Computed values

crystal  symmetry  system  theory  remark  isotropic ⁷⁵As hyperfine coupling a [MHz]  axial ⁷⁵As hyperfine coupling b (A∥ = a + 2b) [MHz]
zinc-blende GaAs  F-43m  interstitial W, charge +2, spin 1, about C3v symmetry, nucleus: As with 4 Ga at 2.38 to 2.47 Å, 5.07 Å from the atom with the most spin, mean of 3 alike  HSE06 hybrid DFT  the isotropic part lacks core polarization; in a test radical the isotropic part was over 25% off the all-electron value  16.8  3.45